DFT results

Task: estimate the HSE06 result for the (110) surface of NaTl2AlF6 in Fm-3m (5.9 Å film).
Answer: mean distance to the closest neighbouring atom 2.018 Å, film thickness (nucleus to nucleus) 5.071 Å and closest atom–atom distance 1.796 Å

Q: What does r²SCAN give for Sn substituting for Ga in RuCoGaGe in F-43m (1 in 8) (remark: doubtful)?
A: The ΔE_sub is 1.62 eV.